First-principles data

| Formula | Symmetry | Method | Result |
|---|---|---|---|
| Ag$_{2}$AuSbTe$_{4}$ | P2/m, #10 | r²SCAN+rVV10 | unscreened Drude plasma energy 3.87 eV; unscreened plasma energy (minimum over polarisation directions) 2.58 eV; ħω of the lowest plasmon 15.29 eV; opaque-surface solar absorptance α$_{sol}$ 38 %; visible transmittance T$_{vis}$ at a film thickness of 10 nm 16 %; spectral width of the indefinite-permittivity range 0.00 eV |
| Fe$_{2}$K$_{9}$S$_{7}$ | P2$_{1}$3, #198 | r²SCAN+rVV10 | ⟨q$_{Bader}$⟩(K) 0.79 e; ⟨q$_{Bader}$⟩(Fe) 1.01 e; ⟨q$_{Bader}$⟩(S) -1.31 e |
| Ba$_{2}$ClHI$_{2}$ | P$\bar{4}$m2, #115 | r²SCAN+rVV10 | ⟨q$_{Bader}$⟩(Ba) 1.53 e; ⟨q$_{Bader}$⟩(H) -0.72 e; ⟨q$_{Bader}$⟩(I) -0.76 e; ⟨q$_{Bader}$⟩(Cl) -0.81 e |
| CrPd14In | P4/mmm | DFT (r2SCAN) | plasma frequency 4.34 eV; root-mean-square Fermi velocity 2.93 ×10⁵ m/s; ρ$_{0λ}$ product 9.27 ×10⁻¹⁶ Ω m²; minimum plasma energy ħω_p 3.98 eV; max. plasma freq. 4.51 eV; product of bulk resistivity and mean free path (ρ$_{0λ}$) along the optimal axis 8.71 ×10⁻¹⁶ Ω m² |
| La2FeGaO6 | P21/c | r²SCAN+U | Ga 4s orbital occupancy per atom 0.5; occupied Ga 4s band centre relative to the VBM -6.41 eV; Ga 4p orbital occupancy per atom 0.7; occupied Ga 4p band centre relative to the VBM -4.16 eV; O 2p orbital occupancy per atom 4.9; occupied O 2p band centre relative to the VBM -2.54 eV |
| ClHSeZr | R3m, #160 | r²SCAN+rVV10 shifted to the HSE06 gap | ordinary refractive index at 589 nm 3.06; index of refraction along c at a wavelength of 589 nm 2.60 |
| ZrSi2-type Ge$_{2}$Lu | - | DFT (r2SCAN) | Ge 4p orbital occupancy per atom 2.7; occupied Ge 4p band center relative to the Fermi level -2.81 eV |
| Au$_{2}$BaGa$_{3}$ | C2/m, #12 | DFT (r2SCAN) | spectral width of the indefinite-permittivity range 0.00 eV; average interband dielectric loss factor ε″ over the 800–2500 nm band 45 |
| Zr3TiC2Se2 | P3m1 | DFT (r2SCAN) | EFG V$_{zz}$ (Ti) 0.72 ×10²¹ V/m²; electric field gradient asymmetry η at the titanium nucleus 0.00; magnitude of the Ti quadrupole coupling constant 4.33 MHz; Ti NQR frequency ν$_{NQR}$ (highest line) 0.927 MHz |
| RuScZn$_{4}$ | F$\bar{4}$3m, #216 | DFT (r2SCAN) | real permittivity ε′ at 633 nm 34; imaginary part of the relative permittivity at 633 nm 16 |
| AuRu$_{2}$Zr$_{3}$ | P4/mmm, #123 | DFT (r2SCAN) | Zr 4d orbital occupancy per atom 2.9; occupied Zr 4d band center relative to the Fermi level -2.68 eV; Ru 4d orbital occupancy per atom 7.4; occupied Ru 4d band center relative to the Fermi level -2.77 eV; Au 5d orbital occupancy per atom 9.5; occupied Au 5d band center relative to the Fermi level -5.28 eV |
| Cu$_{3}$Ga$_{5}$La$_{2}$ | Ibam, #72 | DFT (r2SCAN) | real permittivity ε′ at 633 nm -0.73; imaginary part of the relative permittivity at 633 nm 19 |
| C$_{2}$MgSnZr$_{4}$ | P$\bar{6}$m2, #187 | DFT (r2SCAN) | average volume of magnesium atoms by Bader partitioning 15.3 Å^3; average volume of zirconium atoms by Bader partitioning 16.8 Å^3; average volume of tin atoms by Bader partitioning 28.8 Å^3; average volume of carbon atoms by Bader partitioning 15.0 Å^3 |
| InIr$_{4}$La$_{2}$Sb$_{3}$ | P$\bar{4}$m2, #115 | DFT (r2SCAN) | (ρλ)_max (worst transport axis) 28.8 ×10⁻¹⁶ Ω m² |
| Ca5P4 | Cmce | DFT (r2SCAN) | hull distance 0.0 meV per atom; cohesive energy E$_{c}$ 3.99 eV/atom; calculated density 2.56 g cm⁻³ |
| BiCr$_{2}$CsO$_{8}$ | P$\bar{3}$, #147 | r²SCAN shifted to the HSE06 gap | static index of refraction (electronic only) 2.06; optical permittivity ε$_{opt}$ 4.26; refractive index n (λ = 589 nm) 2.18; long-wavelength refractive-index anisotropy 0.002; optical birefringence at 589 nm 0.031; Abbe no. 11 |
| GeRh$_{8}$Sb$_{2}$ | Immm, #71 | DFT (r2SCAN) | EFG V$_{zz}$ (Ge) 3.83 ×10²¹ V/m²; electric field gradient asymmetry η at the germanium nucleus 0.79; magnitude of the Ge quadrupole coupling constant 18.1 MHz; Ge NQR frequency ν$_{NQR}$ (highest line) 2.86 MHz; EFG V$_{zz}$ (Sb) -10.3 ×10²¹ V/m²; electric field gradient asymmetry η at the antimony nucleus 0.68 |
| kolbeckite (ScPO$_{4}$·2H$_{2}$O) | - | DFT (r2SCAN) | Sc 3d orbital occupancy per atom 1.1; occupied Sc 3d band centre relative to the VBM -3.11 eV; H 1s orbital occupancy per atom 0.3; occupied H 1s band centre relative to the VBM -6.63 eV; P 3p orbital occupancy per atom 1.0; occupied P 3p band centre relative to the VBM -4.67 eV |
| C18H34N4O6 | P-1 | r²SCAN+rVV10 | valence-band hole effective mass at an angle of 30° to the reciprocal axis a* 15 m_e; m$_{h}$* (19° from b) 49 m_e |
| Fr$_{3}$LaNb$_{2}$O$_{8}$ | P$\bar{3}$m1, #164 | DFT (r2SCAN) | average volume of francium atoms by Bader partitioning 39.8 Å^3; average volume of lanthanum atoms by Bader partitioning 19.1 Å^3; average volume of niobium atoms by Bader partitioning 11.5 Å^3; average volume of oxygen atoms by Bader partitioning 19.2 Å^3 |
| Ni$_{4}$Sc$_{3}$Sn$_{4}$ | Immm, #71 | DFT (r2SCAN) | distance between the nearest nickel and tin atoms 2.47 Å; distance between the nearest scandium and nickel atoms 2.89 Å |
| Mo$_{3}$Nb$_{2}$V$_{3}$ | Immm, #71 | DFT (r2SCAN) | (ρλ)_max (worst transport axis) 9.99 ×10⁻¹⁶ Ω m² |
| Y3PTe2 | C2/m | r²SCAN+rVV10 | elastic modulus c$_{46}$ 22.1 GPa |
| S$_{8}$Sn$_{3}$Te | R$\bar{3}$m, #166 | r²SCAN+rVV10 | elastic modulus c$_{11}$ 119 GPa; elastic modulus c$_{12}$ 36.1 GPa; elastic modulus c$_{13}$ 11.3 GPa; elastic modulus c$_{33}$ 28.8 GPa; elastic modulus c$_{44}$ 8.8 GPa; elastic modulus c$_{14}$ 3.4 GPa |